DFT results

- trirutile O6Ta2V, phosphorus atom occupying an oxygen lattice site (site 2 of 2), 1 in every 24 substituted: HISS (remark: not the ground state) computed energy of the lowest unoccupied state relative to the highest occupied state 1.490 eV, net magnetic moment of the simulation cell (spin only) 11 Bohr magnetons, highest spin moment of any atom 2.359 Bohr magnetons